{"formula": "TlCr3O8", "sg": "C2/m", "xc": "r2SCAN+U", "bulk modulus [GPa]": 36}
{"formula": "Al8CoHf2", "sg": "P4/mmm, No. 123", "xc": "r²SCAN", "density [g/cm³]": 5.92, "energy above competing phases [meV/atom]": 6, "cohesive energy [eV/atom]": 4.63, "states at Fermi level [per eV per atom]": 0.29}
{"formula": "ScNi3Si2", "sg": "C2/m", "xc": "r²SCAN", "energy of formation [eV/atom]": -0.8}
{"formula": "V4NbTa3O20", "sg": "Pm, No. 6", "xc": "r²SCAN", "volume [Å³/atom]": 16}
{"formula": "Mg6SeS5", "sg": "C2/m, No. 12", "xc": "r²SCAN", "volume [Å³/atom]": 18}
{"formula": "TlNaCs2F6", "sg": "Fm-3m, No. 225", "xc": "HSE", "computed least direct gap [eV]": 5.66}
{"formula": "lead pyrovanadate", "sg": "P21/c, No. 14", "xc": "r2SCAN+U+rVV10", "energy of formation [eV/atom]": -2.1, "measured": "formation enthalpy -509.9 kcal/mol, or -2.01 eV/atom (powder, 298.15 K, from the elements, solution calorimetry)"}
{"formula": "cubic magnesium stannide", "xc": "r²SCAN", "density [g/cm³]": 3.60, "cohesive energy [eV/atom]": 2.49, "measured": "density 3.6 g/cm³ (300 K)"}
{"formula": "AlCuY", "sg": "P-62m, No. 189", "xc": "r²SCAN", "energy given off on taking up solid S [eV per S atom]": 4.02, "mass that the first step takes up as S [%]": 10.7}
{"formula": "YNa2KI6", "sg": "R3, No. 146", "xc": "r2SCAN+rVV10", "bulk modulus [GPa]": 15}
{"formula": "IrTc", "sg": "P-6m2, No. 187", "xc": "r²SCAN", "density [g/cm³]": 17.09, "cohesive energy [eV/atom]": 6.92, "states at Fermi level [per eV per atom]": 0.707}
{"formula": "Ca2CoGa4Ge2", "sg": "I4/mmm", "xc": "r²SCAN", "bulk modulus [GPa]": 71}